{"compound": "a-In–Ga–Zn–O with cation ratio In:Ga:Zn = 1:1:4", "system": "Zn atom (bonded to 5 O; 2.49 Å from the defect) at interstitial H (charge +1; as a hydroxyl; nearest metals In at 2.5 Å, Zn at 2.5 Å, Zn at 2.5 Å, Zn at 2.7 Å and In at 2.8 Å)", "method": "r2SCAN meta-GGA", "remark": "not checked against measurements; a learned potential made the glass; includes a lasting rearrangement of the glass; without the cell's charged background, about 0.2 eV higher per unit of positive charge; with the core hole its sign may differ", "initial-state Zn 1s binding-energy shift (relative to its element's mean in the defect-free film) [eV]": 0.08, "initial-state Zn 1s binding-energy shift (relative to the same atom without the defect) [eV]": 0.07}
{"compound": "a-In–Ga–Zn–O with cation ratio In:Ga:Zn = 1:1:2", "system": "Zn atom (bonded to 5 O; 2.61 Å from the defect) at interstitial H (charge -1; as a hydroxyl; nearest metals In at 2.5 Å, In at 2.6 Å, Zn at 2.6 Å, Zn at 2.8 Å and In at 2.9 Å)", "method": "r2SCAN meta-GGA", "remark": "not checked against measurements; a learned potential made the glass; metals trap two of the electrons, and in HSE06 such forms are almost never as stable as charge +1; without the cell's charged background, about 0.2 eV higher per unit of positive charge; with the core hole its sign may differ", "initial-state Zn 1s binding-energy shift (relative to its element's mean in the defect-free film) [eV]": -0.62, "initial-state Zn 1s binding-energy shift (relative to the same atom without the defect) [eV]": -0.22}
{"compound": "amorphous InGaZnO₄ cooled from the melt at 270 K/ps", "system": "Zn atom (bonded to 5 O; 2.52 Å from the defect) at interstitial H (charge +1; as a hydroxyl; nearest metals Ga at 2.3 Å, Zn at 2.5 Å, Zn at 2.7 Å, In at 2.8 Å and In at 3.5 Å)", "method": "r2SCAN meta-GGA", "remark": "not checked against measurements; a learned potential made the glass; includes a lasting rearrangement of the glass; without the cell's charged background, about 0.2 eV higher per unit of positive charge; with the core hole its sign may differ", "initial-state Zn 1s binding-energy shift (relative to its element's mean in the defect-free film) [eV]": -0.28, "initial-state Zn 1s binding-energy shift (relative to the same atom without the defect) [eV]": 0.22}
{"compound": "amorphous Ga-Zn oxide (Ga:Zn = 1:5)", "system": "Zn atom (bonded to 4 O; 3.48 Å from the defect) at interstitial H (charge +1; as a hydroxyl; nearest metals Zn at 2.4 Å, Zn at 2.4 Å, Zn at 2.6 Å, Zn at 2.8 Å and Zn at 2.8 Å)", "method": "r2SCAN meta-GGA", "remark": "not checked against measurements; a learned potential made the glass; includes a lasting rearrangement of the glass; without the cell's charged background, about 0.2 eV higher per unit of positive charge; with the core hole its sign may differ", "initial-state Zn 1s binding-energy shift (relative to its element's mean in the defect-free film) [eV]": 0.52, "initial-state Zn 1s binding-energy shift (relative to the same atom without the defect) [eV]": -0.07}
{"compound": "amorphous Ga-Zn mixed oxide with a molar Ga-to-Zn ratio of 1:2", "system": "Zn atom (bonded to 4 O; 3.94 Å from the defect) at interstitial H (charge -1; as a hydroxyl; nearest metals Zn at 2.4 Å, Ga at 2.5 Å, Zn at 2.5 Å, Zn at 2.5 Å and Ga at 3.0 Å)", "method": "r2SCAN meta-GGA", "remark": "not checked against measurements; a learned potential made the glass; metals trap two of the electrons, and in HSE06 such forms are almost never as stable as charge +1; without the cell's charged background, about 0.2 eV higher per unit of positive charge; with the core hole its sign may differ", "initial-state Zn 1s binding-energy shift (relative to its element's mean in the defect-free film) [eV]": 0.44, "initial-state Zn 1s binding-energy shift (relative to the same atom without the defect) [eV]": 0.52}
{"compound": "amorphous In-Ga-Zn oxide (In:Ga:Zn = 2:1:2)", "system": "Zn atom (bonded to 4 O; 3.48 Å from the defect) at an O vacancy (charge +2; the missing O was bonded to 1 In, 1 Ga and 1 Zn; nearest metals Zn at 2.3 Å, Ga at 2.7 Å, In at 3.0 Å, In at 3.1 Å and Ga at 3.4 Å)", "method": "r2SCAN meta-GGA", "remark": "not checked against measurements; a learned potential made the glass; without the cell's charged background, about 0.2 eV higher per unit of positive charge; with the core hole its sign may differ", "initial-state Zn 1s binding-energy shift (relative to its element's mean in the defect-free film) [eV]": 0.08, "initial-state Zn 1s binding-energy shift (relative to the same atom without the defect) [eV]": 0.05}
{"compound": "a-In–Ga–Zn–O with cation ratio In:Ga:Zn = 2:1:1", "system": "Zn atom (bonded to 4 O; 3.11 Å from the defect) at interstitial H (charge +1; as a hydroxyl; nearest metals Zn at 2.3 Å, Zn at 2.3 Å, In at 2.6 Å, Ga at 2.8 Å and In at 3.0 Å)", "method": "r2SCAN meta-GGA", "remark": "not checked against measurements; a learned potential made the glass; without the cell's charged background, about 0.2 eV higher per unit of positive charge; with the core hole its sign may differ", "initial-state Zn 1s binding-energy shift (relative to its element's mean in the defect-free film) [eV]": 0.25, "initial-state Zn 1s binding-energy shift (relative to the same atom without the defect) [eV]": 0.06}
{"compound": "a-In–Ga–Zn–O with cation ratio In:Ga:Zn = 3:1:2", "system": "Zn atom (bonded to 4 O; 3.47 Å from the defect) at an O vacancy holding one H (charge +1; as H on metal; the missing O was bonded to 2 In and 2 Zn; nearest metals Zn at 1.8 Å, In at 2.1 Å, In at 2.5 Å, Zn at 2.6 Å and In at 3.1 Å)", "method": "r2SCAN meta-GGA", "remark": "not checked against measurements; a learned potential made the glass; without the cell's charged background, about 0.2 eV higher per unit of positive charge; with the core hole its sign may differ", "initial-state Zn 1s binding-energy shift (relative to its element's mean in the defect-free film) [eV]": 0.09, "initial-state Zn 1s binding-energy shift (relative to the same atom without the defect) [eV]": -0.03}
{"compound": "amorphous In-Zn mixed oxide with a molar In-to-Zn ratio of 5:1", "system": "Zn atom (bonded to 4 O; 3.56 Å from the defect) at an O vacancy holding two H (charge +2; as one H on metal and a hydroxyl; the missing O was bonded to 4 In and 1 Zn; nearest metals Zn at 2.0 Å, In at 2.3 Å, In at 2.6 Å, In at 2.7 Å and In at 2.8 Å)", "method": "r2SCAN meta-GGA", "remark": "not checked against measurements; a learned potential made the glass; without the cell's charged background, about 0.2 eV higher per unit of positive charge; with the core hole its sign may differ", "initial-state Zn 1s binding-energy shift (relative to its element's mean in the defect-free film) [eV]": 0.06, "initial-state Zn 1s binding-energy shift (relative to the same atom without the defect) [eV]": 0.22}
{"compound": "a-In–Ga–Zn–O with cation ratio In:Ga:Zn = 5:1:6", "system": "Zn atom (bonded to 4 O; 3.22 Å from the defect) at interstitial H (charge -1; as a hydroxyl; nearest metals Zn at 2.4 Å, Ga at 2.5 Å, Zn at 2.6 Å, In at 2.8 Å and In at 3.0 Å)", "method": "r2SCAN meta-GGA", "remark": "not checked against measurements; a learned potential made the glass; it may ionize in a larger cell; metals trap two of the electrons, and in HSE06 such forms are almost never as stable as charge +1; without the cell's charged background, about 0.2 eV higher per unit of positive charge; with the core hole its sign may differ", "initial-state Zn 1s binding-energy shift (relative to its element's mean in the defect-free film) [eV]": 0.01, "initial-state Zn 1s binding-energy shift (relative to the same atom without the defect) [eV]": 0.15}
{"compound": "amorphous In-Zn mixed oxide with a molar In-to-Zn ratio of 1:3", "system": "Zn atom (bonded to 5 O; 3.24 Å from the defect) at an O vacancy (charge +2; the missing O was bonded to 2 In and 2 Zn; nearest metals In at 2.1 Å, Zn at 2.6 Å, Zn at 2.6 Å, In at 2.7 Å and Zn at 3.2 Å)", "method": "r2SCAN meta-GGA", "remark": "not checked against measurements; a learned potential made the glass; includes a lasting rearrangement of the glass; without the cell's charged background, about 0.2 eV higher per unit of positive charge; with the core hole its sign may differ", "initial-state Zn 1s binding-energy shift (relative to its element's mean in the defect-free film) [eV]": -0.45, "initial-state Zn 1s binding-energy shift (relative to the same atom without the defect) [eV]": -0.23}
{"compound": "amorphous Ga-Zn mixed oxide with a molar Ga-to-Zn ratio of 1:1", "system": "Zn atom (bonded to 4 O; 3.84 Å from the defect) at an O vacancy holding one H (charge -1; as H on metal; the missing O was bonded to 2 Ga and 2 Zn; nearest metals Ga at 1.5 Å, Ga at 1.6 Å, Zn at 1.9 Å, Zn at 2.4 Å and Zn at 2.9 Å)", "method": "r2SCAN meta-GGA", "remark": "not checked against measurements; a learned potential made the glass; metals trap two of the electrons, and in HSE06 such forms are almost never as stable as charge +1; without the cell's charged background, about 0.2 eV higher per unit of positive charge; with the core hole its sign may differ", "initial-state Zn 1s binding-energy shift (relative to its element's mean in the defect-free film) [eV]": -0.03, "initial-state Zn 1s binding-energy shift (relative to the same atom without the defect) [eV]": -0.09}
{"compound": "amorphous In-Ga-Zn oxide (In:Ga:Zn = 2:1:3)", "system": "Zn atom (bonded to 4 O; 2.68 Å from the defect) at interstitial H (charge +1; as a hydroxyl; nearest metals Zn at 2.5 Å, Zn at 2.5 Å, In at 2.7 Å, Zn at 2.7 Å and In at 3.0 Å)", "method": "r2SCAN meta-GGA", "remark": "not checked against measurements; a learned potential made the glass; without the cell's charged background, about 0.2 eV higher per unit of positive charge; with the core hole its sign may differ", "initial-state Zn 1s binding-energy shift (relative to its element's mean in the defect-free film) [eV]": 0.28, "initial-state Zn 1s binding-energy shift (relative to the same atom without the defect) [eV]": 0.36}
{"compound": "a-In–Ga–Zn–O with cation ratio In:Ga:Zn = 5:1:3", "system": "Zn atom (bonded to 4 O; 3.40 Å from the defect) at an O vacancy (charge +2; the missing O was bonded to 1 Ga and 2 Zn; nearest metals Zn at 2.4 Å, Ga at 2.5 Å, Zn at 2.7 Å, Zn at 3.0 Å and Zn at 3.4 Å)", "method": "r2SCAN meta-GGA", "remark": "not checked against measurements; a learned potential made the glass; includes a lasting rearrangement of the glass; without the cell's charged background, about 0.2 eV higher per unit of positive charge; with the core hole its sign may differ", "initial-state Zn 1s binding-energy shift (relative to its element's mean in the defect-free film) [eV]": 0.01, "initial-state Zn 1s binding-energy shift (relative to the same atom without the defect) [eV]": -0.17}
{"compound": "amorphous In-Zn mixed oxide with a molar In-to-Zn ratio of 1:5", "system": "Zn atom (bonded to 4 O; 2.94 Å from the defect) at interstitial H (charge -1; as H on metal; nearest metals Zn at 1.6 Å, Zn at 1.9 Å, Zn at 2.4 Å, Zn at 2.4 Å and Zn at 2.9 Å)", "method": "r2SCAN meta-GGA", "remark": "not checked against measurements; a learned potential made the glass; usually not the lowest form at this charge; without the cell's charged background, about 0.2 eV higher per unit of positive charge; with the core hole its sign may differ", "initial-state Zn 1s binding-energy shift (relative to its element's mean in the defect-free film) [eV]": 0.37, "initial-state Zn 1s binding-energy shift (relative to the same atom without the defect) [eV]": 0.04}
{"compound": "amorphous In-Zn mixed oxide with a molar In-to-Zn ratio of 1:2", "system": "Zn atom (neighbours O at 1.92, 1.98 and 2.02 Å; H at 1.60 Å; nearest metal In at 2.85 Å; 1.6 Å from the defect) at interstitial H (charge -1; as H on metal; nearest metals Zn at 1.6 Å, In at 2.3 Å, In at 2.5 Å, Zn at 2.8 Å and In at 3.1 Å)", "method": "r2SCAN meta-GGA", "remark": "not checked against measurements; a learned potential made the glass; the structure isn't a minimum in HSE06; usually not the lowest form at this charge; includes a lasting rearrangement of the glass; without the cell's charged background, about 0.2 eV higher per unit of positive charge; with the core hole its sign may differ", "initial-state Zn 1s binding-energy shift (relative to its element's mean in the defect-free film) [eV]": 0.71, "initial-state Zn 1s binding-energy shift (relative to the same atom without the defect) [eV]": 0.52}